Calculated properties

At the DLPNO-CCSD(T)/CBS//B3LYP-D4 plus ωB97M-V/SMD solvation level, Si–C scission (cluster: Si(OH)$_3$-CH$_3$, model for: low-k OSG, etchant: aq. OH⁻) (2 extra explicit H2O, [etchant] = 1 M, associative pathway) (remark: this method missed its lab check; the change with temperature is unreliable; B3LYP-D4 and ωB97M-V disagree, so the saddle may be misplaced) shows a base-10 logarithm of the per-bond Eyring rate in s⁻¹ at 80 °C and an etchant concentration of 1 mol L⁻¹ of -5.4.
At the RPBE ΔSCF on r2SCAN+rVV10 geometries level, an O atom (bonded to C and Si, and to Ta of the surface; O-C 1.44 Å, O-Si 1.70 Å, O-surface Ta 2.23 Å) of intact adsorbed Si(OEt)4 on bare cubic TaN(100), distorted (coverage 0.65 per nm²) (remark: its lab check passed, but had no case like this; the thin slab distorts; the surface is metastable, as it has a lower form; the slab is probably too thin, so it may be 0.4 eV off; the hole is probably overscreened in this small cell) shows an O 1s binding energy (referenced to the Fermi level, calibrated to one measured line) of 533.84 eV.
At the PW6B95-D3(BJ)//ωB97X-D3(BJ) level, the gas-phase protolysis WBr5 + (CH3)3CNH2 → W((CH3)3CNH)Br4 + HBr (remark: the same calculation in ωB97M-V missed its lab check on transition metals' reaction enthalpies; strong spin-orbit coupling is left out) shows an enthalpy of reaction at 298 K of -12.4 kJ mol⁻¹.
At the DFT (PBEsol) level, Mn migration in bulk fcc Rh (remark: the same calculation in r2SCAN missed its lab check) shows an energy of substitutional Mn above the most favourable Mn configuration there of 0.00 eV and an energy of the Mn–vacancy pair on the Rh lattice sites above the Mn ground-state configuration there of 2.03 eV.
At the hybrid DFT (HSE06) level, a Si dangling bond (backed by three Si) near the interface of HfSiO4 on Si(001) (0.5 Å into the Si from interface 2, the lower (001) face of Si against HfSiO4, total charge 0, reaction: Si-F + H2O → Si-OH + HF) (remark: one path at one site in one model; an end point may not be fully relaxed; not checked against measurements) shows an initial-state energy relative to the isolated neutral passivated site and gas-phase H$_2$O of 0.10 eV, an energy at the top of the reaction barrier, taking the isolated uncharged passivated site plus H$_2$O in vacuum as zero of 0.67 eV and an energy of the final state with respect to the neutral passivated site alone and a free H$_2$O molecule of 0.03 eV.
At the rev-vdW-DF2 level, the reaction Ir(acac)3* → Ir(CH$_3$C(O)CC(CH$_3$)O)(acac)2* + H* on Ir(211) precovered with 1.1 acac per nm² (1.82 nm² cell, acac: acetylacetonate) (remark: this method missed its lab check on clean surfaces' barriers; any barrier to entering the layer is left out) shows an energy of the activated complex relative to the reactant in the gas phase of -1.68 eV.
According to rev-vdW-DF2 with HSE06 band edges, Cr on In's site in InAl3P4 [P-43m] (an ordered alloy, with the pure elements as reservoirs) (remark: not checked against measurements) has a midgap formation energy of 1.29 eV and an energetically most favorable charge state, Fermi level halfway between VBM and CBM of 0.00 e.
At the BEEF-vdW on rev-vdW-DF2 geometries level, an ordered monolayer of the thiol C12H10S (R-SH → RS* + H*, R = biphenyl-4-yl, H* on a surface anion) on uncoated GaN(10-10) substrate (3.04 molecules/nm², 1 per cell) (remark: this kind of calculation missed its lab check; such changes were mostly too negative) shows a surface-dipole contribution to the work function change on coating (vacuum-level step, no band bending) of -0.61 eV.